Computed values

compound; space group; case; functional; remark; result
La4Y2O9; C2/m; (100) plane strained biaxially by -2.25%, remaining dimensions unchanged; MACE-MPA-0+D3(BJ) (machine-learned potential); -; "energy relative to the unstrained cell 15.04 meV/atom; mean in-plane stress, positive in tension -7.487 GPa"
ordered In0.6Ga0.4As; R3m; +0.8% (11-20) biaxial strain; DFT-PBEsol; -; "energy relative to the unstrained cell 1.117 meV/atom; mean in-plane stress, positive in tension 0.907 GPa"
ordered Cd0.5Zn0.5O; Pmc21; uniaxial [001] strain of +3%, laterally clamped; RPBE; -; "energy relative to the unstrained cell 5.796 meV/atom; uniaxial stress, positive in tension 4.302 GPa"
Pb2SnTiO6; Amm2; (001) plane strained biaxially by +1%, remaining dimensions unchanged; DFT-PBEsol; -; "energy relative to the unstrained cell 2.429 meV/atom; mean in-plane stress, positive in tension 3.331 GPa"
ZrRuGe2Si2; C2; -2% uniaxial strain along [010]; MACE-MPA-0 (machine-learned potential); -; "energy relative to the unstrained cell 2.602 meV/atom; uniaxial stress, positive in tension -2.769 GPa"
TiTaRu2; P4/mmm; +0.5% biaxial strain in the (001) plane; PET-MAD-S 1.6 (machine-learned potential); -; "energy relative to the unstrained cell 0.575 meV/atom; mean in-plane stress, positive in tension 1.218 GPa"
Au2BiScO4; P-3m1; -1.5% (0001) biaxial strain; DFT-PBEsol; -; "energy relative to the unstrained cell 2.785 meV/atom; mean in-plane stress, positive in tension -1.799 GPa"
Fe8Co5Ni3; P2/m; +0.8% (001) biaxial strain; MACE-MPA-0 (machine-learned potential); doubtful: it relaxed to a cell whose proportions differ from the given one's by over 8%; "energy relative to the unstrained cell 1.122 meV/atom; mean in-plane stress, positive in tension 1.932 GPa"
cristobalite-like BPO4; -; +0.75% (001) biaxial strain; DFT-PBEsol; -; "energy relative to the unstrained cell 0.224 meV/atom; mean in-plane stress, positive in tension 0.620 GPa"
4H-Ge; P63/mmc; +2.4% biaxial strain in the (0001) plane, other dimensions held; PET-OMat-S (machine-learned potential); -; "energy relative to the unstrained cell 11.56 meV/atom; mean in-plane stress, positive in tension 3.070 GPa"
NiCu5; C2/m; +1% (001) biaxial strain; EAM (force field); -; "energy relative to the unstrained cell 1.988 meV/atom; mean in-plane stress, positive in tension 2.669 GPa"
HfTiV2O8; P2; -0.8% (001) biaxial strain; MACE-MPA-0 (machine-learned potential); -; "energy relative to the unstrained cell 1.092 meV/atom; mean in-plane stress, positive in tension -1.772 GPa"
NaNbO3; R3m; -1.5% biaxial strain in the (0001) plane; SevenNet-0 (machine-learned potential); -; "energy relative to the unstrained cell 4.307 meV/atom; mean in-plane stress, positive in tension -3.547 GPa"
Y2Sc5N7; Immm; under +3% shear between [010] and [001]; MACE-MPA-0 (machine-learned potential); -; "energy relative to the unstrained cell 5.203 meV/atom; shear stress 4.457 GPa"
HfTaSi4; F222; under +2.4% shear between [100] and [010]; PET-OMat-S (machine-learned potential); -; "energy relative to the unstrained cell 2.844 meV/atom; shear stress 2.455 GPa"
3R-WS2; R3m; +2% uniaxial strain along [0001]; MACE-MPA-0+D3(BJ) (machine-learned potential); -; "energy relative to the unstrained cell 0.926 meV/atom; uniaxial stress, positive in tension 0.819 GPa"
NaBiTe2; I41/amd; under +4.5% shear between [110] and [001]; MACE-MPA-0 (machine-learned potential); doubtful: the cells may differ in a second way, such as a distortion that only some of them made, so their differences needn't come from the stated change; "energy relative to the unstrained cell -3.466 meV/atom; shear stress 0.314 GPa"
V3O4; Fd-3m; (001) plane strained biaxially by +2.4%, remaining dimensions unchanged; MACE-MPA-0 (machine-learned potential); -; "energy relative to the unstrained cell 12.83 meV/atom; mean in-plane stress, positive in tension 7.181 GPa"
Ge2SnSiO8; P1; -1.5% biaxial strain in the (001) plane; MACE-MPA-0 (machine-learned potential); -; "energy relative to the unstrained cell 1.512 meV/atom; mean in-plane stress, positive in tension -0.891 GPa"
TiGeSiO6; P2; uniaxial [010] strain of -3%, laterally clamped; rigid-ion Morse (force field); -; "energy relative to the unstrained cell 7.164 meV/atom; uniaxial stress, positive in tension -4.605 GPa"
ordered Ga0.5Al0.5N; P3m1; +1% (0001) biaxial strain; PET-MAD-S 1.6 (machine-learned potential); -; "energy relative to the unstrained cell 2.929 meV/atom; mean in-plane stress, positive in tension 4.235 GPa"
CoAg3; Pmm2; +3% strain applied along the [100] axis; EAM (force field); -; "energy relative to the unstrained cell 4.795 meV/atom; uniaxial stress, positive in tension 3.015 GPa"
Cu4Zn4AsP3; P-43m; +3% (001) biaxial strain; DFT-PBE; doubtful; energy relative to the unstrained cell 6.703 meV/atom
La2CrO6; I-42m; -1.5% biaxial strain in the (001) plane, other dimensions held; WC; -; "energy relative to the unstrained cell 5.051 meV/atom; mean in-plane stress, positive in tension -3.575 GPa"